amorphous InGaZnO₄ quenched at 3 K/ps, O atom (neighbours Zn at 1.95 Å (which has 4 O), In at 2.07 Å (5 O), In at 2.08 Å (4 O); 2.57 Å from the defect) at an O vacancy holding two H (charge 0; as two H on metals; the missing O was bonded to 2 In, 1 Ga and 1 Zn; nearest metals Ga at 1.7 Å, Zn at 2.0 Å, In at 2.2 Å, In at 2.6 Å and Zn at 3.3 Å)
functional: r2SCAN
remark: such values missed their lab check; a learned potential made the glass
¹⁷O quadrupole coupling constant (C_Q): 6.19 MHz
quadrupolar asymmetry: 0.55